hydroxylated (1̄11) surface of monoclinic ZrO₂ with 4.5 bridging OH groups per nm², surface Zr atom (bonded to 6 O, and to Cl of the adsorbate; 1.2 Å below the adsorbate-free surface's top heavy atom) beside the adsorbed product of the step O-H* + TaCl5 → O-TaCl4* + HCl, θ = 0.75 nm⁻² | HSE06 ΔSCF on r2SCAN+rVV10 geometries (remark: its lab check passed, but had no case like this; its calibration, in a metal, may not carry over; the product may have lower forms; less sure for a transition metal in a compound) | core-level Zr 3d5/2 binding energy (from the vacuum level of the adsorbate-free surface, calibrated to one measured line): 186.47 eV